TiV2MoN4 (P3m1)
functional: DFT-PBEsol
crystal density: 6.948 g/cm3
average distance from each atom to its closest neighbor: 2.074 Å
unit cell dimension a: 2.779 Å
unit-cell parameter c: 10.78 Å
⟨d⟩ from the V site to its 6 NNs: 2.056 Å

BaSnPbO3 (Cc)
functional: DFT (r2SCAN)
crystal density: 6.563 g/cm3
average distance from each atom to its closest neighbor: 2.173 Å
unit cell dimension a: 5.805 Å
lattice parameter b: 10.96 Å
unit-cell parameter c: 8.137 Å
β (conventional cell): 90.62 degrees

HfNb2Mo5 (I4/mmm)
functional: DFT (r2SCAN)
crystal density: 10.51 g/cm3
average distance from each atom to its closest neighbor: 2.787 Å
unit cell dimension a: 6.439 Å
unit-cell parameter c: 6.433 Å
⟨d⟩ from the Hf site to its 8 NNs: 2.787 Å

AgSnGaF6 (P312), at p = 20 GPa
functional: DFT (r2SCAN)
crystal density: 6.381 g/cm3
average distance from each atom to its closest neighbor: 1.955 Å
shortest bond length from Sn to its first coordination sphere: 2.270 Å
distance from Sn to its farthest first-shell neighbor: 2.270 Å
volume strain εV: -21.40 %

ordered Ba0.2Ca0.8O (C2/m)
functional: DFT (r2SCAN)
crystal density: 4.103 g/cm3
average distance from each atom to its closest neighbor: 2.362 Å
unit cell dimension a: 11.62 Å
lattice parameter b: 3.479 Å
unit-cell parameter c: 8.679 Å
β (conventional cell): 119.4 degrees

NaBiS2 (sodium bismuth disulfide) (R3m)
functional: hybrid DFT (HSE06)
crystal density: 5.039 g/cm3
average distance from each atom to its closest neighbor: 2.851 Å
unit cell dimension a: 4.000 Å
unit-cell parameter c: 21.12 Å
⟨d⟩ from the Bi site to its 6 NNs: 2.824 Å

Pd2Cu3In (P-62m)
functional: DFT (r2SCAN)
crystal density: 10.00 g/cm3
average distance from each atom to its closest neighbor: 2.654 Å
unit cell dimension a: 4.779 Å
unit-cell parameter c: 4.351 Å
⟨d⟩ from the Pd site to its 12 NNs: 2.705 Å

TaV4Mo3 (P4/mmm)
functional: DFT (r2SCAN)
crystal density: 9.560 g/cm3
average distance from each atom to its closest neighbor: 2.656 Å
unit cell dimension a: 4.349 Å
unit-cell parameter c: 6.176 Å
⟨d⟩ from the Ta site to its 8 NNs: 2.688 Å

ordered Hf0.5Ti0.5Se2 (C2/m)
functional: r2SCAN+rVV10
crystal density: 6.333 g/cm3
average distance from each atom to its closest neighbor: 2.587 Å
unit cell dimension a: 13.80 Å
lattice parameter b: 3.658 Å
unit-cell parameter c: 6.332 Å
β (conventional cell): 117.2 degrees

LuYRu2Si2 (P4mm)
functional: DFT (r2SCAN)
crystal density: 7.727 g/cm3
average distance from each atom to its closest neighbor: 2.589 Å
unit cell dimension a: 4.189 Å
unit-cell parameter c: 6.395 Å
⟨d⟩ from the Lu site to its 10 NNs: 3.018 Å

Be3Zn2SeTe4 (R3m)
functional: DFT (r2SCAN)
crystal density: 5.210 g/cm3
average distance from each atom to its closest neighbor: 2.424 Å
unit cell dimension a: 4.069 Å
unit-cell parameter c: 49.82 Å
⟨d⟩ from the Be site to its 4 NNs: 2.453 Å

SnPbGe4S2Te4 (Cm)
functional: DFT-PBEsol
crystal density: 6.385 g/cm3
average distance from each atom to its closest neighbor: 2.791 Å
unit cell dimension a: 21.96 Å
lattice parameter b: 4.145 Å
unit-cell parameter c: 7.195 Å
β (conventional cell): 109.0 degrees